1. non-crystalline SiO<sub>2</sub> carrying 4.1 OH per nm² of surface, Si atom (in CH5OSi; bonded to H, O and C, and to O of the surface) of the adsorbed product of the step O-SiHMe(OEt)* + H2O → O-SiHMe(OH)* + EtOH (earlier: SiHMe(OEt)2 binds at O-H and loses OEt as EtOH), surface coverage 0.69 nm⁻²: PBEsol ΔSCF on r2SCAN+rVV10 geometries (remark: its lab check passed, but had no case like this; one small patch, and a learned potential made the glass; the surface is metastable, as it has a lower form; the product may have lower forms) Si 2p3/2 binding energy (referenced to the vacuum level of the adsorbate-free surface, calibrated to one measured line) 107.56 eV, Si 2p3/2 core-level shift with respect to the substrate line -1.03 eV
2. Si(100)-2×1 surface saturated with H–Si–Si–NH<sub>2</sub> dimers, all oriented the same way within a row, surface Si atom (bonded to 3 Si, and to Ru of the adsorbate; 3.2 Å below the adsorbate-free surface's top heavy atom) beside reacted RuO4 (split into ORu (on Si) and 3 × O (on Si)), surface coverage 0.85 nm⁻²: HSE06 ΔSCF on r2SCAN+rVV10 geometries (remark: its lab check passed, but had no case like this; other products may be lower) Si 2p3/2 binding energy (referenced to the vacuum level of the adsorbate-free surface, calibrated to one measured line) 102.92 eV, Si 2p3/2 core-level shift with respect to the substrate line -0.44 eV